Computed values

r²SCAN+rVV10 run on a-SiCN:H (39 at.% H, Si36N22C28H54), reaction Si-H + NH3 → Si-NH2 + H2 of one molecule with one Si-H bond, at one 1.49 Å bond picked for a low product, with the attacked Si bonded to 1 H, 2 N and 1 C, and the leaving H to 1 Si, with the molecule beside it, before it reacts (remark: the glass is a bond-switching model) finished: net Bader charge of the silicon atom under attack = 2.91 e, Bader charge of the leaving hydrogen = -0.68 e, Bader charge q of the N from the incoming molecule = -1.22 e, Bader charge of the transferred hydrogen = 0.39 e